PBEsol ΔSCF on r2SCAN+rVV10 geometries run on amorphous SiO2 with 4.1 Si-CH3 groups/nm², C atom (in C6H10; bonded to 2 C, and to Si of the surface) of reacted 3-hexyne (turned into C7H13 (with CH3 from the slab, on Si)), at a coverage of 0.69/nm² (remark: not checked against measurements; one small patch, and a learned potential made the glass; other products may be lower) finished: core-level C 1s binding-energy shift (relative to C bonded to 2 C in gaseous hexyne) = -1.22 eV